Computed values

We ran r2SCAN+rVV10 on the reaction Si-O + HCl → Si-Cl + H-O of one molecule with one Si-O bond in a-SiO₂ (1 OH per 6 Si, Si₃₆O₇₅H₆ supercell) (product structure from scission of a representative 1.59 Å bond in a 172° Si–O–Si bridge, target Si originally bound to 4 O, departing O to 2 Si) (remark: the glass is a bond-switching model; the attacked bond doesn't fully break) and found that its distance of the departing oxygen atom from the attacked silicon atom is 1.82 Å, its Si–Cl_mol distance at the attacked Si is 2.22 Å, its d(Cl_molecule–H_transferred) is 3.63 Å and its distance between the leaving O and the transferred H is 0.98 Å. We ran r2SCAN+rVV10 on the reaction Si-O + NH3 → Si-NH2 + H-O of one molecule with one Si-O bond in SiO₂ in the amorphous state (one 1.61 Å bond taken as typical, in a 158° Si–O–Si linkage with 4 O on the attacked Si and 2 Si on the leaving-group O, reactant state with the molecule nearby) (remark: a learned potential made the glass; other bonds change too) and found that its distance of the departing oxygen atom from the attacked silicon atom is 1.61 Å, its Si–N_mol distance at the attacked Si is 3.77 Å, its d(N_molecule–H_transferred) is 1.02 Å and its distance between the leaving O and the transferred H is 2.84 Å. When the reaction Si-O + H2O → Si-OH + H-O of one molecule with one Si-O bond in PSG with a 1:8 P:Si atomic ratio (modeled as Si₃₂P₄O₇₄) (one 1.6 Å bond taken as typical, in a 161° Si–O–Si linkage with 4 O on the attacked Si and 2 Si on the leaving-group O, reactant state with the molecule nearby) is calculated with r2SCAN+rVV10 (remark: the glass is a bond-switching model), the distance of the departing oxygen atom from the attacked silicon atom is 1.60 Å, the Si–O_mol distance at the attacked Si is 3.20 Å, the d(O_molecule–H_transferred) is 0.97 Å and the distance between the leaving O and the transferred H is 3.11 Å. When the reaction Si-O + NH3 → Si-NH2 + H-O of one molecule with one Si-O bond in fluorosilicate glass (SiOF) with 7% F (modelled as Si36F8O68) (at one 1.63 Å bond picked for a low transition state and for a low product, with the attacked Si bonded to 4 O, and the leaving O to 2 Si at an angle of 123° to the bond, with the molecule beside it, before it reacts) is calculated with r2SCAN+rVV10 (remark: the glass is a bond-switching model; other bonds change too), the distance of the departing oxygen atom from the attacked silicon atom is 1.63 Å, the Si–N_mol distance at the attacked Si is 4.18 Å, the d(N_molecule–H_transferred) is 1.02 Å and the distance between the leaving O and the transferred H is 2.43 Å. When the reaction Si-O + NH3 → Si-NH2 + H-O of one molecule with one Si-O bond in amorphous organosilicate dielectric (SiCOH) averaging 0.33 methyl groups per silicon atom (simulated as Si₃₀C₁₀O₅₅H₃₀) (transition state for attack on a representative 1.6 Å Si–O bond, attacked Si coordinated by 4 O, leaving O by 2 Si at 153° to that bond) is calculated with r2SCAN+rVV10 (remark: the glass is a bond-switching model), the distance of the departing oxygen atom from the attacked silicon atom is 2.37 Å, the Si–N_mol distance at the attacked Si is 1.82 Å, the d(N_molecule–H_transferred) is 1.04 Å and the distance between the leaving O and the transferred H is 1.70 Å. We ran r2SCAN+rVV10 on the reaction Si-O + NH3 → Si-NH2 + H-O of one molecule with one Si-O bond in organosilicate glass (SiCOH) with 25% of its bridges as Si-CH₂-Si (Si₃₂C₁₆O₄₈H₃₂ model) (at one 1.62 Å bond picked for a low product, with the attacked Si bonded to 4 O, and the leaving O to 2 Si at an angle of 131° to the bond, with the molecule beside it, before it reacts) (remark: the glass is a bond-switching model) and found that its distance of the departing oxygen atom from the attacked silicon atom is 1.62 Å, its Si–N_mol distance at the attacked Si is 5.53 Å, its d(N_molecule–H_transferred) is 1.02 Å and its distance between the leaving O and the transferred H is 5.96 Å. When the reaction Si-O + H2 → Si-H + H-O of one molecule with one Si-O bond in OSG (SiCOH) with one methyl group per Si atom (modeled as Si₂₂C₂₂O₃₃H₆₆) (encounter complex before reaction at one bond chosen for a low-lying saddle point, originally 1.63 Å long, with target Si attached to 3 O and 1 C and departing O to 2 Si at 132° relative to the bond) is calculated with r2SCAN+rVV10 (remark: the glass is a bond-switching model), the distance of the departing oxygen atom from the attacked silicon atom is 1.63 Å, the Si–H attack distance (target atom to the attacking atom of the molecule) is 4.05 Å, the H(attacking)–H(transferred) distance is 0.75 Å and the distance between the leaving O and the transferred H is 2.81 Å. We ran r2SCAN+rVV10 on the reaction Si-O + H2O → Si-OH + H-O of one molecule with one Si-O bond in amorphous Na2Si2O5 (at one 1.63 Å bond picked as typical, with the attacked Si bonded to 4 O, and the leaving O to 2 Si and 1 Na at angles of 117° and 122° to the bond, at the transition state) (remark: a learned potential made the glass; other bonds change too; the highest of 2 saddles; a higher saddle may lie on the way) and found that its distance of the departing oxygen atom from the attacked silicon atom is 2.00 Å, its Si–O_mol distance at the attacked Si is 1.73 Å, its d(O_molecule–H_transferred) is 2.38 Å and its distance between the leaving O and the transferred H is 0.99 Å. When the reaction Si-O + H2 → Si-H + H-O of one molecule with one Si-O bond in Si₂N₂O in the amorphous state (at one 1.68 Å bond picked for a low product, with the attacked Si bonded to 3 O and 1 N, and the leaving O to 2 Si at an angle of 89° to the bond, with the molecule beside it, before it reacts) is calculated with r2SCAN+rVV10 (remark: a learned potential made the glass), the distance of the departing oxygen atom from the attacked silicon atom is 1.68 Å, the Si–H attack distance (target atom to the attacking atom of the molecule) is 2.59 Å, the H(attacking)–H(transferred) distance is 0.74 Å and the distance between the leaving O and the transferred H is 2.67 Å. When the reaction Si-O + H2O → Si-OH + H-O of one molecule with one Si-O bond in borosilicate glass with an atomic ratio B:Si = 4:15 (modeled as Si₃₀B₈O₇₂) (at one 1.63 Å bond picked for a low transition state and for a low product, with the attacked Si bonded to 4 O, and the leaving O to 1 B and 1 Si at an angle of 137° to the bond, in the product) is calculated with r2SCAN+rVV10 (remark: the glass is a bond-switching model), the distance of the departing oxygen atom from the attacked silicon atom is 2.91 Å, the Si–O_mol distance at the attacked Si is 1.64 Å, the d(O_molecule–H_transferred) is 1.86 Å and the distance between the leaving O and the transferred H is 0.98 Å. When the reaction Si-O + H2O → Si-OH + H-O of one molecule with one Si-O bond in porous organosilica glass (SiCOH) with Me/Si = 2/3 (simulation cell: Si₂₇C₁₈O₄₅H₅₄) (reactant complex at a single typical site: bond length 1.62 Å, Si under attack with 3 O and 1 C neighbors, departing O with 2 Si neighbors and a bond angle of 141°) is calculated with r2SCAN+rVV10 (remark: the glass is a bond-switching model), the distance of the departing oxygen atom from the attacked silicon atom is 1.64 Å, the Si–O_mol distance at the attacked Si is 3.80 Å, the d(O_molecule–H_transferred) is 0.97 Å and the distance between the leaving O and the transferred H is 2.09 Å. When the reaction Si-O + H2O → Si-OH + H-O of one molecule with one Si-O bond in Hf₂Si₂O₅N₂ in the amorphous state (at one 1.62 Å bond picked for a low transition state and for a low product, with the attacked Si bonded to 3 O and 1 N, and the leaving O to 2 Si at an angle of 132° to the bond, at the transition state) is calculated with r2SCAN+rVV10 (remark: a learned potential made the glass; other bonds change too), the distance of the departing oxygen atom from the attacked silicon atom is 1.96 Å, the Si–O_mol distance at the attacked Si is 2.07 Å, the d(O_molecule–H_transferred) is 1.56 Å and the distance between the leaving O and the transferred H is 1.01 Å. We ran r2SCAN+rVV10 on the reaction Si-O + NH3 → Si-NH2 + H-O of one molecule with one Si-O bond in Al₂SiO₅ in the amorphous state (at one 1.61 Å bond picked for a low transition state, with the attacked Si bonded to 4 O, and the leaving O to 1 Si and 1 Al at an angle of 122° to the bond, with the molecule beside it, before it reacts) (remark: a learned potential made the glass; other bonds change too) and found that its distance of the departing oxygen atom from the attacked silicon atom is 1.62 Å, its Si–N_mol distance at the attacked Si is 3.20 Å, its d(N_molecule–H_transferred) is 1.02 Å and its distance between the leaving O and the transferred H is 3.38 Å. We ran r2SCAN+rVV10 on the reaction Si-O + HF → Si-F + H-O of one molecule with one Si-O bond in amorphous MgSiO3 (at one 1.7 Å bond picked as typical, with the attacked Si bonded to 4 O, and the leaving O to 2 Si and 1 Mg at angles of 110° and 111° to the bond, at the transition state) (remark: a learned potential made the glass; other bonds change too) and found that its distance of the departing oxygen atom from the attacked silicon atom is 1.92 Å, its Si–F_mol distance at the attacked Si is 2.27 Å, its d(F_molecule–H_transferred) is 1.33 Å and its distance between the leaving O and the transferred H is 1.07 Å. We ran r2SCAN+rVV10 on the reaction Si-O + H2O → Si-OH + H-O of one molecule with one Si-O bond in CaMgSi₂O₆ in the amorphous state (at one 1.62 Å bond picked as typical, with the attacked Si bonded to 4 O, and the leaving O to 1 Si and 2 Ca at angles of 94° and 108° to the bond, with the molecule beside it, before it reacts) (remark: a learned potential made the glass; other bonds change too) and found that its distance of the departing oxygen atom from the attacked silicon atom is 1.61 Å, its Si–O_mol distance at the attacked Si is 3.30 Å, its d(O_molecule–H_transferred) is 0.97 Å and its distance between the leaving O and the transferred H is 3.70 Å. When the reaction Si-O + NH3 → Si-NH2 + H-O of one molecule with one Si-O bond in Si₂₈B₆P₄O₇₅ model of BPSG with three B and two P for every 14 Si (at one 1.66 Å bond picked for a low transition state, with the attacked Si bonded to 4 O, and the leaving O to 1 P and 1 Si at an angle of 123° to the bond, in the product) is calculated with r2SCAN+rVV10 (remark: the glass is a bond-switching model; other bonds change too), the distance of the departing oxygen atom from the attacked silicon atom is 3.03 Å, the Si–N_mol distance at the attacked Si is 1.68 Å, the d(N_molecule–H_transferred) is 3.57 Å and the distance between the leaving O and the transferred H is 1.00 Å. When the reaction Si-O + HF → Si-F + H-O of one molecule with one Si-O bond in Si₄O₅N₂ in the amorphous state (state: product, site: one bond picked for low ETS, r = 1.64 Å, attacked Si coordination: 3 O + 1 N, leaving O coordination: 2 Si at 94° to the bond) is calculated with r2SCAN+rVV10 (remark: a learned potential made the glass), the distance of the departing oxygen atom from the attacked silicon atom is 2.70 Å, the Si–F_mol distance at the attacked Si is 1.60 Å, the d(F_molecule–H_transferred) is 2.56 Å and the distance between the leaving O and the transferred H is 0.97 Å.